Calculated properties

- SrMgFe(PO4)2 (space group P-1): r²SCAN+U mean Bader basin volume (Sr) 17.0 Å³, mean Bader basin volume (Mg) 5.1 Å³, mean Bader basin volume (Fe) 9.6 Å³, mean Bader basin volume (P) 2.8 Å³, mean Bader basin volume (O) 14.7 Å³
- trisilver phosphate (space group I$\bar{4}$2m): DFT (r2SCAN) energy above hull 35 meV/atom, cohesive energy 4.12 eV/atom, density 6.07 g/cm³ [observed: Ag3PO4 (cubic, P-43n): density = 6.37 g/cm³ (298 K)]
- Mg$_{3}$Pd$_{2}$In$_{2}$ (space group R$\bar{3}$m): DFT (r2SCAN) bulk modulus 76 GPa
- TiNi$_{3}$Ge$_{2}$ (space group P6$_{3}$/mmc): DFT (r2SCAN) (remark: metallic, and in good metals electrons carry most of the heat) bulk over shear modulus 2.69, longitudinal sound speed 5.79 km/s, transverse sound speed 2.89 km/s, mean sound speed 3.24 km/s, Debye temperature 415 K, minimum lattice thermal conductivity 1.2 W/(m K)
- La$_{4}$AgGaO (space group Cmcm): DFT (r2SCAN) mean Bader basin volume (La) 26.2 Å³, mean Bader basin volume (Ag) 37.5 Å³, mean Bader basin volume (Ga) 37.6 Å³, mean Bader basin volume (O) 13.4 Å³
- Nb2OsPtSn2 (space group I-42d, no. 122): r²SCAN shifted to the HSE06 gap calculated onset above band gap 0.67 eV, onset of direct absorption at 10 per μm 1.84 eV, direct absorption at 589 nm 30 per μm, efficiency of an ideal solar cell 0.5 μm thick by direct absorption 16.1 %
- Sr2MnAlS5 (space group P1): DFT (r2SCAN) hole mass (at 19° from [11−1]) 13 m_e, hole mass (at 8° from [1−1−1]) 16 m_e, hole mass (at 18° from a) 31 m_e
- CmPd$_{3}$ (space group Pm$\bar{3}$m): DFT (r2SCAN) mean Bader charge (Cm) 1.41 e, mean Bader charge (Pd) -0.47 e
- IrPdSb$_{4}$ (space group P2$_{1}$/c): DFT (r2SCAN) resistivity times mean free path along worst axis 27.2 ×10⁻¹⁶ Ω m²
- Sr4BiSbBr2 (space group P2/m): r²SCAN shifted to the HSE06 gap + spin-orbit coupling refractive index at long wavelengths 2.56, electronic permittivity 6.55, refractive index at 589 nm 2.84, birefringence at long wavelengths 0.036, birefringence at 589 nm 0.222, onset of direct absorption at 1 per μm 1.15 eV
- ordered Sr$_{0.5}$Ca$_{0.5}$Ag (space group Amm2): DFT (r2SCAN) quadrupole coupling size (Ca) 0.674 MHz, highest NQR line (Ca) 0.140 MHz
- C$_{16}$H$_{16}$Cl$_{2}$GaNO$_{3}$ (space group P$\bar{1}$): r²SCAN+rVV10 electrons per atom (filled shells, Cl 3p) 5.0, band centre from the valence band top (filled shells, Cl 3p) -3.81 eV
- Y$_{2}$PdAu (space group P4/mmm): DFT (r2SCAN) nearest neighbours (Y–Pd) 3.05 Å, nearest neighbours (Y–Au) 3.09 Å
- Sr$_{3}$Y$_{3}$ScTe$_{8}$ (space group R$\bar{3}$m): r²SCAN+rVV10 interband ε2 (0.5 eV) 3.8, interband ε2 (0.75 eV) 1.4, interband ε2 (1 eV) 0.54, interband ε2 (1.25 eV) 0.44, interband ε2 (1.5 eV) 0.74, interband ε2 (2 eV) 1.1
- Cs2ZrI5Br (space group I4mm): r²SCAN+rVV10 field gradient Vzz (Cs) 1.04 ×10²¹ V/m², field gradient's asymmetry (Cs) 0.16, quadrupole coupling size (Cs) 0.086 MHz, highest NQR line (Cs) 0.018 MHz, field gradient Vzz (Zr) -2.41 ×10²¹ V/m², field gradient's asymmetry (Zr) 0.00
- HfZn$_{2}$ (space group P6$_{3}$/mmc): DFT (r2SCAN) formation energy -0.3 eV/atom
- Cs$_{3}$ScBi$_{2}$ (space group Ibam): r²SCAN shifted to the HSE06 gap + spin-orbit coupling refractive index at 589 nm (along a) 3.00, refractive index at 589 nm (along b) 2.78, refractive index at 589 nm (along c) 2.82
- Cr$_{5}$Rh (space group P4/mmm): DFT (r2SCAN) field gradient Vzz (Rh) 0.58 ×10²¹ V/m², field gradient's asymmetry (Rh) 0.00
- Na$_{2}$TcI$_{8}$ (space group C2/m): hybrid DFT (HSE06) calculated band gap 1.6 eV
- ordered IrGe$_{0.5}$Si$_{0.5}$ (space group Pmn2$_{1}$): DFT (r2SCAN) colour CIELAB (L*) 69, colour CIELAB (a*) -2, colour CIELAB (b*) -4, colour CIELAB (C*) 4
- Sc3In (space group Pmmn): DFT (r2SCAN) states at the Fermi level 0.66 per eV per atom
- Sc$_{2}$HfIr$_{5}$B$_{2}$ (space group P4/mbm): DFT (r2SCAN) states at Fermi level with spin-orbit coupling 0.21 per eV per atom, cohesive energy with spin-orbit coupling 6.78 eV/atom
- Mg$_{2}$PH (space group R$\bar{3}$m): DFT (r2SCAN) electron effective mass 0.43 m_e
- Sr6HoSc(BO3)6 (space group R-3): DFT (r2SCAN) hydrostatic bulk modulus 79.0 GPa
- RbIn$_{2}$AcI$_{6}$ (space group R3): r²SCAN+rVV10 mean Bader basin volume (Rb) 29.8 Å³, mean Bader basin volume (In) 33.2 Å³, mean Bader basin volume (Ac) 27.6 Å³, mean Bader basin volume (I) 56.1 Å³
- BaAsF (space group C2/m): r²SCAN+rVV10 states at the Fermi level per eV per atom of its element (Ba 5d) 0.051, states at the Fermi level per eV per atom of its element (As 4s) 0.024, states at the Fermi level per eV per atom of its element (As 4p) 0.21, states at the Fermi level per eV per atom of its element (F 2p) 0.003
- MnFeAlSi (space group I-4m2): DFT (r2SCAN) formation energy -0.3 eV/atom
- Er$_{2}$Al (space group Pnma): DFT (r2SCAN) absorption of a small sphere in water (400 to 700 nm) 18 μm²/μm³, absorption of a small sphere in water (700 to 1350 nm) 5.3 μm²/μm³
- ScCoGa$_{3}$ (space group Pm$\bar{3}$m): DFT (r2SCAN) electrons per atom (filled shells, Ga 4p) 2.2, band centre from the Fermi level (filled shells, Ga 4p) -3.89 eV
- La$_{6}$IrPd$_{5}$ (space group Immm): DFT (r2SCAN) colour CIELAB (L*) 77, colour CIELAB (a*) -5, colour CIELAB (b*) 2, colour CIELAB (C*) 5
- Cu$_{3}$AsSe$_{2}$S$_{2}$ (space group C2): GW (G0W0@HSE06) quasiparticle weight at valence top 0.70, quasiparticle weight at conduction bottom 0.72
- ScNiRuAl (space group Pmmm): DFT (r2SCAN) permittivity at 633 nm (ε1) -2.4, permittivity at 633 nm (ε2) 20